DFT results

Cd2OSe (I-42d) by HSE06 hybrid DFT -> magnetic moment 0.00 μ_B/atom
MoFeB (Pnma) by r2SCAN meta-GGA -> minimum anti-site pair energy 1.69 eV